Calculated properties

| formula | case | theory | remark | result |
|---|---|---|---|---|
| H₃PO₄-assisted hydrolysis of the Si–N bond in SiH(NH₂)₂-NHSiH₃ (a cluster model of H-rich nitride or polysilazane) in aqueous solution | explicit solvation by 3 further H2O, 1 mol dm⁻³ etchant, by an associative mechanism | r2SCAN-D4/SMD//B3LYP-D4 | this method missed its lab check; the change with temperature is unreliable; probably overstates the barrier, as another protonated group would leave first; another of the molecules may react from a side branch more easily; ωB97M-V's Si-N barriers are far below those from measured etch rates | lg(k/s⁻¹) per bond from Eyring theory at 80 °C and c(etchant) = 1 mol/L 6.5; lg(k/s⁻¹) per bond from Eyring theory at 160 °C and c(etchant) = 1 mol/L 7.4 |
| aqueous etching reaction in which HF acts with ethanoic acid to split the Si–N bond of Si(NH₂)₂(OH)-NHSiH₃ (a model cluster for Si3N4) | 3 additional explicit water molecules, 1 M preassociated etchant, associative pathway | LC-ωPBE-D3(BJ)/SMD//B3LYP-D4 | this method missed its lab check; the change with temperature is unreliable; probably overstates the barrier, as another protonated group would leave first; ωB97M-V's Si-N barriers are far below those from measured etch rates | log10 of the Eyring rate constant per bond (s⁻¹) at 80 °C and 1 M preassociated etchant 9.4 |